SiIBr2 in C2/m / HSE06+D3 / density: 3.199 g/cm³ / mean distance to the nearest neighbour: 2.259 Å / lattice constant a: 7.219 Å / lattice constant b: 11.93 Å / lattice constant c: 8.069 Å / β of the conventional cell: 109.8 °
intermetallic Nb2RuAg3 in P63/mmc / GGA-PBEsol / density: 10.08 g/cm³ / mean distance to the nearest neighbour: 2.696 Å / lattice constant a: 5.083 Å / lattice constant c: 8.988 Å / mean distance from the Ag site to its 12 nearest neighbours: 2.847 Å